Simulation summary

Formula & Case & Functional & Remark & E_sol (most stable site, vs. free gas, < 0 if bound, median of 5 cells) [eV] \\
\hline
hydrogenated amorphous silicon carbonitride (a-SiCN:H, 39 at.% H, Si36N22C28H54 cell) & one CO molecule & PBE0-D3(BJ) on r2SCAN+rVV10 geometries & not checked against measurements; the glass is a bond-switching model; for the intact gas, which may also react with the glass & -0.30 \\